First-principles data

Within r2SCAN meta-GGA, NaLiZn2H6 (C2/c, No. 15) is found to have a mean atomic volume of 12 A^3/atom. Within r2SCAN meta-GGA, RuPd4Pt15 (P4/mmm, No. 123) is found to have a PDOS(EF) of ruthenium 4d orbitals per eV per atom of Ru of 1.36, a PDOS(EF) of palladium 4d orbitals per eV per atom of Pd of 1.66 and a PDOS(EF) of platinum 5d orbitals per eV per atom of Pt of 1.55. MgZrPtZn (F-43m, No. 216) was studied in r2SCAN meta-GGA, where its calculated electronic band gap equals 0.0 eV. CaNi12B6 (R-3m, No. 166) was studied in r2SCAN meta-GGA, where its interband ε2 at 3 eV equals 9.4 and its interband ε2 at 5 eV equals 7.3. AuNb2S4 (P3m1) was studied in r2SCAN+rVV10, where its DOS at EF with SOC equals 0.38 per eV per atom. AgRhGeS4 (Imma) was studied in r2SCAN meta-GGA, where its effective mass of holes in the b direction equals 0.39 mₑ, its effective mass of holes in the c direction equals 1.4 mₑ and its hole eff. mass (a direction) equals 2.9 mₑ. C14H9BrN2 (P21, No. 4) was studied in r2SCAN+rVV10, where its electron effective mass m* equals 14.00 mₑ. Zr2RuIr3Si4 (P-4m2, No. 115) was studied in r2SCAN meta-GGA, where its Zr 4d orbital occupancy per atom equals 2.9, its centre of gravity of the occupied Zr 4d states with respect to the Fermi energy equals -2.43 eV, its Ru 4d orbital occupancy per atom equals 7.6, its centre of gravity of the occupied Ru 4d states with respect to the Fermi energy equals -2.69 eV, its Ir 5d orbital occupancy per atom equals 8.1 and its centre of gravity of the occupied Ir 5d states with respect to the Fermi energy equals -3.76 eV. Within r2SCAN meta-GGA, Ni2ZnGa2 (P4/mbm, No. 127) is found to have a spectral reflectance R(λ) at 450 nm of 48 %, a spectral reflectance R(λ) at 550 nm of 58 %, a spectral reflectance R(λ) at 633 nm of 61 % and a spectral reflectance R(λ) at 650 nm of 61 %. Ag2MgTiSe4 (I-4, No. 82) was studied in r2SCAN+rVV10, where its nearest-neighbour bond length d(Ti–Se) equals 2.40 Å, its nearest-neighbour bond length d(Mg–Se) equals 2.56 Å and its nearest-neighbour bond length d(Ag–Se) equals 2.63 Å. LaMnNi3Al (P-6m2, No. 187) was studied in r2SCAN meta-GGA, where its magnetization M equals 0.7 Bohr magnetons per atom. Zr3N (Cmme, No. 67) was studied in r2SCAN meta-GGA, where its interband ε2 at 3 eV equals 11 and its interband ε2 at 5 eV equals 8.1.